With DD-PBE0 on HSE06 geometries, we obtain for a Ga dopant on an Al site paired with a Zn dopant on an Al site in wurtzite aluminum nitride (charge 0, spin 1/2, about Cs symmetry, nucleus: Zn with 4 N at 1.96 to 2.21 Å, part of the defect, 2.21 Å from the atom with the most spin) (remark: the isotropic part lacks core polarization) a ⁶⁷Zn Fermi contact parameter a of -50.4 MHz and an axial hyperfine parameter b(⁶⁷Zn) (where A∥ = a + 2b) of 9.05 MHz.

Calculations on Zn on C's site in C (Fd-3m) (charge +1, spin 3/2, about Td symmetry, nucleus: Zn with 4 C at 1.82 Å, part of the defect, 1.82 Å from the atom with the most spin) with DD-PBE0 on HSE06 geometries (remark: the isotropic part lacks core polarization) yield a ⁶⁷Zn Fermi contact parameter a of -44.5 MHz and an axial hyperfine parameter b(⁶⁷Zn) (where A∥ = a + 2b) of 0.00 MHz.

With PBEsol on HSE06 geometries, we obtain for Re on Ga's site in InGaZnO4 (P2/m) (Ga and Zn ordered in rows, charge +1, spin 3/2, about C1 symmetry, nucleus: Zn with 4 O at 1.95 to 1.98 Å, 3.52 Å from the atom with the most spin) (remark: the isotropic part lacks core polarization) a ⁶⁷Zn Fermi contact parameter a of 15.4 MHz and an axial hyperfine parameter b(⁶⁷Zn) (where A∥ = a + 2b) of 0.53 MHz.

With r2SCAN on HSE06 geometries, we obtain for an Al dopant on a Ga site paired with a Zn dopant on a Ga site in β-gallium(III) oxide (charge 0, spin 1/2, on the Ga site with 4 O at a mean 1.84 Å and the Ga site with 6 O at a mean 2.00 Å, about C1 symmetry, nucleus: Zn with 4 O at 1.89 to 2.03 Å, part of the defect, 2.03 Å from the atom with the most spin) (remark: the isotropic part lacks core polarization) a ⁶⁷Zn Fermi contact parameter a of -12.0 MHz and an axial hyperfine parameter b(⁶⁷Zn) (where A∥ = a + 2b) of -2.17 MHz.

Calculations on an Ag dopant on a Zn site paired with a Si dopant on a Zn site in B4 zinc oxide (charge +2, spin 1/2, about C1 symmetry, nucleus: Zn with 4 O at 1.96 to 1.98 Å, 3.1 Å from the atom with the most spin) with r2SCAN on HSE06 geometries (remark: the isotropic part lacks core polarization) yield a ⁶⁷Zn Fermi contact parameter a of -8.20 MHz and an axial hyperfine parameter b(⁶⁷Zn) (where A∥ = a + 2b) of -1.82 MHz.

With HSE, we obtain for a Zn dopant on a Sn site paired with an O vacancy in cassiterite (tin dioxide) (charge +1, spin 1/2, about Cs symmetry, nucleus: Zn with 4 O at 1.93 to 2.07 Å, part of the defect, 2.3 Å from the atom with the most spin) (remark: the isotropic part lacks core polarization) a ⁶⁷Zn Fermi contact parameter a of -4.54 MHz and an axial hyperfine parameter b(⁶⁷Zn) (where A∥ = a + 2b) of 0.21 MHz.